Calculations on an O atom (bonded to 1 In and 2 Ga at 1.84 to 2.11 Å) (the higher in coupling of 2 such) in low-density a-InGaZnO4 (ρ = 4.75 g/cm³) (defect-free, quenched sample 5) with LAK on r2SCAN geometries (remark: such values missed their lab check; a learned potential made the glass) yield a quadrupole coupling C_Q of ¹⁷O of 4.83 MHz. With HSE06 on r2SCAN geometries, we obtain for an O atom (bonded to 3 In and 1 Ga at 1.97 to 2.34 Å) in amorphous In-Ga-Zn oxide (In:Ga:Zn = 2:1:1) (defect-free, quenched sample 2) (remark: such values missed their lab check; a learned potential made the glass) a quadrupole coupling C_Q of ¹⁷O of -3.89 MHz. With r²SCAN, we obtain for an O atom (bonded to 2 In and 1 Ga; 2.87 Å from the defect) at interstitial H (charge +1; as a hydroxyl; nearest metals Ga at 2.4 Å, In at 2.5 Å, Ga at 2.5 Å, Zn at 2.6 Å and Ga at 2.9 Å) in amorphous oxide with a metal composition of In:Ga:Zn = 2:2:1 (remark: such values missed their lab check; a learned potential made the glass) a quadrupole coupling C_Q of ¹⁷O of -3.63 MHz and a field-gradient asymmetry η of 0.81. With HSE06 on r2SCAN geometries, we obtain for an O atom (bonded to 1 In, 1 Ga and 2 Zn; 2.18 Å from the defect) at interstitial H (charge -1; as a hydroxyl; nearest metals Zn at 2.4 Å, Zn at 2.5 Å, Zn at 2.8 Å, In at 2.9 Å and Ga at 2.9 Å) in amorphous In-Ga-Zn oxide (In:Ga:Zn = 1:3:2) (remark: such values missed their lab check; a learned potential made the glass; metals trap two of the electrons, and in HSE06 such forms are almost never as stable as charge +1) a quadrupole coupling C_Q of ¹⁷O of 4.92 MHz. Calculations on an O atom (bonded to 1 In, 2 Ga and 1 Zn at 1.88 to 2.42 Å) in amorphous oxide with a metal composition of In:Ga:Zn = 3:2:1 (defect-free, quenched sample 1) with r²SCAN (remark: such values missed their lab check; a learned potential made the glass) yield a quadrupole coupling C_Q of ¹⁷O of 4.63 MHz and a field-gradient asymmetry η of 0.48. With LAK on r2SCAN geometries, we obtain for an O atom (bonded to 4 In and 1 Zn at 1.97 to 2.55 Å) in amorphous oxide with a metal composition of In:Ga:Zn = 5:1:6 (defect-free, quenched sample 1) (remark: such values missed their lab check; a learned potential made the glass) a quadrupole coupling C_Q of ¹⁷O of -1.64 MHz. With HSE06 on r2SCAN geometries, we obtain for an O atom (bonded to 1 In and 3 Zn at 1.91 to 2.28 Å) in amorphous oxide with a metal composition of In:Ga:Zn = 3:1:2 (defect-free, quenched sample 2) (remark: such values missed their lab check; a learned potential made the glass; the sign means little, as η is near 1) a quadrupole coupling C_Q of ¹⁷O of -2.33 MHz. With LAK on r2SCAN geometries, we obtain for an O atom (bonded to 2 Ga and 1 Zn; 2.82 Å from the defect) at interstitial H (charge -1; as a hydroxyl; nearest metals Ga at 2.4 Å, Ga at 2.4 Å, Ga at 2.5 Å, Ga at 2.5 Å and Ga at 2.6 Å) in amorphous Ga-Zn-O with Ga:Zn = 2:1 (remark: such values missed their lab check; a learned potential made the glass; metals trap two of the electrons, and in HSE06 such forms are almost never as stable as charge +1) a quadrupole coupling C_Q of ¹⁷O of 4.81 MHz.